{"compound": "YbZn2P2", "space_group": "P-3m1", "method": "r2SCAN", "Im ε_inter at ħω = 0.5 eV": 12, "Im ε_inter at ħω = 0.75 eV": 7.2, "Im ε_inter at ħω = 1 eV": 6.3, "Im ε_inter at ħω = 1.25 eV": 5.2, "Im ε_inter at ħω = 1.5 eV": 4.4, "Im ε_inter at ħω = 2 eV": 4.7}
{"compound": "Ra4Fe2S4I5", "space_group": "#87", "method": "r²SCAN+rVV10", "remark": "One compound that might be among its lowest competing phases, Ra6Fe25S27 (structure by analogy, space group Pm-3m, with 58 atoms in its primitive cell), went uncalculated, so the energy above the hull may be too low", "energy above the convex hull [meV per atom]": 0.0}